Simulation summary

| Formula | Symmetry | Case | Method | Tensile surface stress averaged over directions [N/m] |
|---|---|---|---|---|
| CaCo2Ga3 | Cmcm | (110) surface, ending in Ga over Ca | r²SCAN | 0.3 |
| Zr6C3N2 | C2/m | (001) surface, ending in half a plane of N over 3 Zr | r²SCAN | 0.2 |
| MoO5Zr | #15 | (100) face, O-terminated, with O and ZrMoO beneath | r²SCAN | 1.5 |
| P2Se3TeY6 | #12 | (001) face, terminated by half a layer of Te, with Y beneath | r²SCAN | 1.3 |
| Bi3O2S3 | I4/mmm | (118) surface, ending in S over Bi, Bi and O2S2 | r2SCAN+rVV10 | -0.5 |
| Mo3W | #123 | (110) face, Mo3W-terminated, with Mo3W beneath | r²SCAN | 3.5 |
| CrInO4 | #63 | (001) face, terminated by half a layer of In, with O beneath | r2SCAN+U | -0.5 |
| Zn2MnTa2O8 | C2/c | (100) surface, ending in Zn over O | r2SCAN+U | -1.9 |